First-principles data

Th2Se3 (space group Pnma), (101) surface / r²SCAN / surface energy 0.60 J/m2
Au2SnO4 (space group Amm2) / r2SCAN+rVV10 / energy of formation -0.84 eV/atom
V2Au3P3 (space group P-62m) / r2SCAN+rVV10 (remark: the magnetic order is undecided) / net moment 0.00 μB/atom
Ba2CaMnSe4 (space group P21/m) / r²SCAN / energy of formation -2.02 eV/atom
Ru3Ge (space group P21) / r²SCAN / energy of formation -0.09 eV/atom
NiP2Se7 (space group C2) / r²SCAN / energy of formation -0.10 eV/atom
Sc4ZrN2 (space group R3m) / r²SCAN / energy of formation -1.24 eV/atom
NiPd4Hg3 (space group P4/mmm) / r²SCAN / energy of formation -0.15 eV/atom
LiBaB8 (space group P4mm) / the RPA on the bulk modulus (on r2SCAN's orbitals) / bulk modulus by the RPA 146 GPa
Ta3Bi5 (space group P6/mmm) / r2SCAN+rVV10 / net moment 0.00 μB/atom
HfTa3Mn3Fe4Zn (space group P3m1) / r²SCAN (remark: the magnetic order is undecided) / largest atomic moment 2.59 μB / magnetisation 0.60 T / size of the spin polarisation at Fermi level 1 % / lead of parallel spins over the best other order -16 meV per magnetic atom
ScInHfS5 (space group C2/c) / r2SCAN+rVV10 / density 4.53 g/cm³ / energy above competing phases 39 meV/atom / cohesive energy 5.19 eV/atom
Nd4Cu5O11 (space group C2/m) / r²SCAN / density 7.02 g/cm³ / energy above competing phases 37 meV/atom
CoO (space group Pm-3n) / r2SCAN+U / shear modulus 21 GPa / Young's modulus 58 GPa; vs measured: CoO (cubic, Fm-3m): shear modulus 71.3 GPa (single crystal, 298 K, Hill average from single-crystal moduli), Young's modulus 186 GPa (polycrystal, 293 K, isotropic average from single-crystal data)
Gd3Nb4O3 (space group I4/mmm) / r²SCAN / energy of formation -1.73 eV/atom
GeRuTeO7 (space group C2) / r2SCAN+rVV10 / volume 10.3 Å³/atom